Simulation summary

## carbon (C) [Fd3̄m, no. 227], in shear on (001) along [100], other stresses relaxed
r2SCAN results
remark: past the first instability in r2SCAN
d(C–C) (most elongated C–C bond, shear strain γ = 31.5%): 1.772 angstrom
d(C–C) (most elongated C–C bond, shear strain γ = 35%): 1.812 angstrom
d(C–C) (most elongated C–C bond, shear strain γ = 38.5%): 1.856 angstrom
d(C–C) (most elongated C–C bond, shear strain γ = 42%): 1.916 angstrom